{"formula": "tetragonal Cd₄Se₃Te", "sg": "#123", "xc": "rev-vdW-DF2", "remark": "doubtful: the average over energy may be far from the value at the Fermi level itself, and can even change the other way", "N(E) within ~0.4 eV of EF [states/eV per atom]": 0.353}
{"formula": "rhombohedral InGaP₂", "sg": "#166", "case": "Ge at the P position (Ge(P)), 1 out of 14", "xc": "PBEsol", "N(E) within ~0.4 eV of EF [states/eV per atom]": 0.324}
{"formula": "rhombohedral PdCuSiGe₃", "sg": "#160", "xc": "PBE", "N(E) within ~0.4 eV of EF [states/eV per atom]": 0.372}
{"formula": "tetragonal Zr₂N", "sg": "#136", "case": "O at the N position (O(N)), 1 out of 8", "xc": "LDA", "N(E) within ~0.4 eV of EF [states/eV per atom]": 0.520}
{"formula": "monoclinic Co₂NiSi₆", "sg": "#12", "case": "neutral Ni vacancy (V(Ni)), simulation box of 36 atoms", "xc": "r2SCAN", "N(E) within ~0.4 eV of EF [states/eV per atom]": 0.251}
{"formula": "orthorhombic CoNi₂Si₆", "sg": "#71", "xc": "PBEsol", "N(E) within ~0.4 eV of EF [states/eV per atom]": 0.170}
{"formula": "trigonal TaSnSe₄", "sg": "#164", "case": "I at the Se position (I(Se)) (next to 3 Sn), 1 out of 16", "xc": "PBE+D3(BJ)", "N(E) within ~0.4 eV of EF [states/eV per atom]": 0.428}
{"formula": "Sn2S3Te", "sg": "P3m1", "case": "Sb substituting for Te, 1 in 4", "xc": "PBE+D3(BJ)", "N(E) within ~0.4 eV of EF [states/eV per atom]": 0.283}
{"formula": "monoclinic Cu₃Al₄", "sg": "#12", "case": "Cd at the Al position (Cd(Al)) (next to 5 Al and 7 Cu), 1 out of 20", "xc": "PBE", "N(E) within ~0.4 eV of EF [states/eV per atom]": 0.346}
{"formula": "Fe2Ni3", "sg": "R-3m", "xc": "LDA", "N(E) within ~0.4 eV of EF [states/eV per atom]": 1.315, "spin polarization P close to the Fermi level [%]": -43.32, "max. atomic spin moment ms [μB]": 2.489}
{"formula": "orthorhombic Fe₃Co₄Ni₅", "sg": "#25", "case": "Au at the Co position (Au(Co)) (site 1 of 4), doped with 12.5% gold", "xc": "PBEsol", "N(E) within ~0.4 eV of EF [states/eV per atom]": 0.864, "spin polarization P close to the Fermi level [%]": -49.33, "total spin magnetic moment of the cell [μB]": 33.52, "max. atomic spin moment ms [μB]": 2.809}
{"formula": "L1₁-ordered PtCu", "case": "Ag at the Cu position (Ag(Cu)), doped with 6.25% silver", "xc": "PBEsol", "N(E) within ~0.4 eV of EF [states/eV per atom]": 0.516}
{"formula": "Sr2CuO4", "sg": "I4/mmm", "xc": "PW91", "remark": "doubtful", "N(E) within ~0.4 eV of EF [states/eV per atom]": 0.457}
{"formula": "trigonal VPt₃Se₈", "sg": "#164", "xc": "LDA", "N(E) within ~0.4 eV of EF [states/eV per atom]": 0.391, "spin polarization P close to the Fermi level [%]": 41.33, "max. atomic spin moment ms [μB]": 1.612}
{"formula": "rhombohedral Ge₇Si", "sg": "#146", "case": "B at the Si position (B(Si)), 1 out of 4", "xc": "AM05", "N(E) within ~0.4 eV of EF [states/eV per atom]": 0.167}
{"formula": "Mn3Si", "sg": "Fm-3m", "case": "neutral Mn-on-Si antisite, 32-atom cell", "xc": "LAK", "remark": "doubtful", "N(E) within ~0.4 eV of EF [states/eV per atom]": 0.619, "spin polarization P close to the Fermi level [%]": 42.68, "total spin magnetic moment of the cell [μB]": 52.69, "max. atomic spin moment ms [μB]": 3.075}